DFT results

According to r2SCAN, the lutetium aluminum oxide LuAl3O6 in R3, #146 has a unit-cell edge length a of 4.994 Å and a unit cell dimension c of 13.22 Å.
According to PBEsol, ordered Ge0.125Si0.875 in Pm, #6 has a unit-cell edge length a of 6.362 Å, a unit-cell edge length b of 3.852 Å and a unit cell dimension c of 6.665 Å.
According to PBE, a substitutional Al impurity at the Si site (Al(Si)) (site 1 of 2) in magnesium metasilicate in Imm2, #44 (Al doping level: 16.7%) has a unit-cell edge length a of 2.840 Å, a unit-cell edge length b of 10.78 Å, a unit cell dimension c of 5.896 Å, an average of the 6 shortest interatomic distances from the doping site of 1.898 Å and a change in cell volume per atom of 1.760 %.
At the PBEsol level, a substitutional Sn impurity at the Sb site (Sn(Sb)) in indium monoantimonide (site fraction 1/16) shows a unit-cell edge length a of 6.518 Å, an average of the 4 shortest interatomic distances from the doping site of 2.776 Å and a change in cell volume per atom of -0.101 %.
According to PBEsol, a substitutional Cl impurity at the S site (Cl(S)) in Zr2N2S in P6_3/mmc, #194 (site fraction 1/6) has a unit-cell edge length a of 3.603 Å, a unit cell dimension c of 12.76 Å, an average of the 12 shortest interatomic distances from the doping site of 2.989 Å and a change in cell volume per atom of 0.967 %.
According to PBEsol, a substitutional Ga impurity at the Al site (Ga(Al)) in Heusler VMn2Al (Ga doping level: 12.5%) (remark: doubtful) has a unit-cell edge length a of 5.739 Å, an average of the 8 shortest interatomic distances from the doping site of 2.490 Å and a change in cell volume per atom of -0.044 %.
According to PBEsol, ordered In0.5Ga0.5P in R3m, #160 has a unit-cell edge length a of 3.996 Å and a unit cell dimension c of 39.34 Å.
At the rev-vdW-DF2 level, ZrPt2Se3Te3 in Cm shows a unit-cell edge length a of 13.74 Å, a unit-cell edge length b of 3.832 Å, a unit cell dimension c of 8.630 Å and an interaxial angle β in the conventional cell of 102.1 degrees.